Calculated properties

r2SCAN run on LiPdCuSn (F-43m), (110) surface plane (remark: on (110), next to Cu and Pd) finished: r2SCAN activation energy for H2 dissociation from the gas phase = 0.34 eV, r2SCAN activation energy for dissociation of adsorbed H2 = 0.40 eV, r2SCAN TS energy for H2 dissociation relative to the gas-phase molecule and clean surface = 0.34 eV, r2SCAN dissociative adsorption energy of H2 (adjacent fragments) = 0.03 eV
r2SCAN run on SrW6O12 (R-3), (10-11) surface plane (remark: on (10−11), next to O and W) finished: r2SCAN activation energy for H2 dissociation from the gas phase = 0.56 eV, r2SCAN activation energy for dissociation of adsorbed H2 = 0.78 eV, r2SCAN TS energy for H2 dissociation relative to the gas-phase molecule and clean surface = 0.56 eV, r2SCAN dissociative adsorption energy of H2 (adjacent fragments) = -0.35 eV
r2SCAN run on RhPdAuIn2 (Amm2), (001) surface (remark: on the RhIn side of (001), nearest to Rh) finished: r2SCAN activation energy for H2 dissociation from the gas phase = 0.11 eV
r2SCAN run on Rh2BiSb (Pmn21), (101) surface plane (remark: on the Bi side of (101), nearest to Rh) finished: r2SCAN activation energy for H2 dissociation from the gas phase = 0.08 eV
r2SCAN run on Cu3Pd12SnS7 (R3m), (10-11) surface (remark: on the Pd2SnS side of (10−11), nearest to Pd) finished: r2SCAN activation energy for H2 dissociation from the gas phase = 0.03 eV
r2SCAN run on HgSe6S2 (C2), (110) surface plane (remark: on the HgS side of (110), next to Hg and S) finished: r2SCAN activation energy for H2 dissociation from the gas phase = 0.81 eV, r2SCAN TS energy for H2 dissociation relative to the gas-phase molecule and clean surface = 0.81 eV, r2SCAN dissociative adsorption energy of H2 (adjacent fragments) = -0.02 eV
r2SCAN run on KLiBaGeO4 (I-4), (100) surface plane (remark: on (100), nearest to O) finished: r2SCAN activation energy for H2 dissociation from the gas phase = 0.27 eV, r2SCAN activation energy for dissociation of adsorbed H2 = 0.36 eV, r2SCAN TS energy for H2 dissociation relative to the gas-phase molecule and clean surface = 0.27 eV, r2SCAN dissociative adsorption energy of H2 (adjacent fragments) = 0.25 eV
r2SCAN run on NaNi2CoO4 (P21/m), (001) surface plane (remark: on (001), next to Co and O) finished: r2SCAN activation energy for H2 dissociation from the gas phase = 0.39 eV, r2SCAN dissociative adsorption energy of H2 (adjacent fragments) = -0.04 eV, r2SCAN TS energy for H2 dissociation relative to the gas-phase molecule and clean surface = 0.39 eV
r2SCAN run on ZrZnGa22As24 (I-4m2), (116) surface plane (remark: on the ZrZnGa10As12 side of (116), with the saddle 0.11 eV below the gas) finished: r2SCAN activation energy for H2 dissociation from the gas phase = 0 eV
r2SCAN run on Tl2Zr4N3 (R-3m), (0001) surface (remark: on (0001), next to Tl) finished: r2SCAN activation energy for H2 dissociation from the gas phase = 1.04 eV, r2SCAN TS energy for H2 dissociation relative to the gas-phase molecule and clean surface = 1.04 eV, r2SCAN dissociative adsorption energy of H2 (adjacent fragments) = 0.45 eV
r2SCAN run on Ta5HgBi2 (P4/mmm), (001) surface (remark: on the Bi side of (001), next to Bi and Ta) finished: r2SCAN activation energy for H2 dissociation from the gas phase = 1.49 eV, r2SCAN TS energy for H2 dissociation relative to the gas-phase molecule and clean surface = 1.49 eV
r2SCAN run on MnRh2Ga2Al2 (R-3m), (0001) surface plane (remark: on (0001), next to Ga and Rh) finished: r2SCAN activation energy for H2 dissociation from the gas phase = 0.53 eV, r2SCAN dissociative adsorption energy of H2 (adjacent fragments) = -0.39 eV, r2SCAN TS energy for H2 dissociation relative to the gas-phase molecule and clean surface = 0.53 eV
r2SCAN run on HfCdB (R-3m), (0001) surface plane (remark: on (0001), next to Cd) finished: r2SCAN activation energy for H2 dissociation from the gas phase = 1.02 eV, r2SCAN TS energy for H2 dissociation relative to the gas-phase molecule and clean surface = 1.02 eV, r2SCAN dissociative adsorption energy of H2 (adjacent fragments) = -0.02 eV
r2SCAN run on potassium stannate (Pnma), (010) surface plane (remark: on (010), next to K and O) finished: r2SCAN activation energy for H2 dissociation from the gas phase = 0.17 eV, r2SCAN activation energy for dissociation of adsorbed H2 = 0.29 eV, r2SCAN TS energy for H2 dissociation relative to the gas-phase molecule and clean surface = 0.17 eV, r2SCAN dissociative adsorption energy of H2 (adjacent fragments) = 0.04 eV
r2SCAN run on AlTa4Te4 (Pbam), (100) surface plane (remark: on (100), nearest to Ta and Te) finished: r2SCAN activation energy for H2 dissociation from the gas phase = 1.12 eV, r2SCAN TS energy for H2 dissociation relative to the gas-phase molecule and clean surface = 1.12 eV
the study of a molecule's splitting in DFT (r2SCAN, on a path from the gas that only a learned potential relaxed) run on MoRe2As7 (I4/mmm), (211) surface plane (remark: on (211)) finished: r2SCAN activation energy for H2 dissociation from the gas phase = 0 eV
r2SCAN run on Ba8Bi2O11 (P-1), (001) surface (remark: on (001), next to Ba and O) finished: r2SCAN activation energy for H2 dissociation from the gas phase = 0.17 eV, r2SCAN activation energy for dissociation of adsorbed H2 = 0.25 eV, r2SCAN TS energy for H2 dissociation relative to the gas-phase molecule and clean surface = 0.17 eV
r2SCAN run on Mg18Ni8CdInSb8Te12 (Pm), (001) surface (remark: on the second side of (001), nearest to Ni) finished: r2SCAN activation energy for H2 dissociation from the gas phase = 0.3 eV, r2SCAN TS energy for H2 dissociation relative to the gas-phase molecule and clean surface = 0.30 eV
r2SCAN run on Th8Zn5Ga3Si10 (P3m1), (0001) surface (remark: on the second side of (0001), next to Ga and Si) finished: r2SCAN activation energy for H2 dissociation from the gas phase = 1.37 eV, r2SCAN TS energy for H2 dissociation relative to the gas-phase molecule and clean surface = 1.37 eV, r2SCAN dissociative adsorption energy of H2 (adjacent fragments) = 0.31 eV
r2SCAN run on RuSbAs (P21/c), (100) surface plane (remark: on (100), nearest to Ru) finished: r2SCAN activation energy for H2 dissociation from the gas phase = 0.39 eV, r2SCAN dissociative adsorption energy of H2 (adjacent fragments) = 0.10 eV
r2SCAN run on Rh2InAl (Fm-3m), (110) surface plane (remark: on (110), with the saddle 0.59 eV below the gas) finished: r2SCAN activation energy for H2 dissociation from the gas phase = 0 eV
r2SCAN run on LiRuAlSi (F-43m), (111) surface plane (remark: on the Al side of (111), next to Al and Ru) finished: r2SCAN activation energy for H2 dissociation from the gas phase = 0.46 eV, r2SCAN TS energy for H2 dissociation relative to the gas-phase molecule and clean surface = 0.46 eV, r2SCAN dissociative adsorption energy of H2 (adjacent fragments) = -0.47 eV
r2SCAN run on Pd2Nb5Mo2N6 (R3m), (0001) surface (remark: on (0001), with the saddle 0.15 eV below the gas) finished: r2SCAN activation energy for H2 dissociation from the gas phase = 0 eV
r2SCAN run on aluminum(I) oxide (P-3m1), (0001) surface plane (remark: on the first side of (0001), next to Al) finished: r2SCAN activation energy for H2 dissociation from the gas phase = 0.95 eV, r2SCAN TS energy for H2 dissociation relative to the gas-phase molecule and clean surface = 0.95 eV, r2SCAN dissociative adsorption energy of H2 (adjacent fragments) = 0.20 eV